r2SCAN, for the best-conducting or the mean polarisation predicts that HgB₄N₄ (P-6m2, No. 187) has a lowest plasmon energy for the most conductive or the average polarisation of 2.81 eV. r2SCAN+rVV10, for the best-conducting or the mean polarisation predicts that Na₃SnBi₂ (Fmm2, No. 42) (remark: above a zero of ε1 at 0.18 eV that is too damped to count) has a lowest plasmon energy for the most conductive or the average polarisation of 3.58 eV. r2SCAN, for the best-conducting or the mean polarisation gives La₂PbSe (P4/mmm, No. 123) (wavelength: 633, thickness: 10) (remark: above a zero of ε1 at 0.41 eV that is too damped to count) a lowest plasmon energy for the most conductive or the average polarisation of 11.32 eV. r2SCAN, for the best-conducting or the mean polarisation gives filled skutterudite LaFe₄P₁₂ (wavelength: 633, thickness: 10) (remark: above a zero of ε1 at 0.53 eV that is too damped to count) a lowest plasmon energy for the most conductive or the average polarisation of 22.99 eV.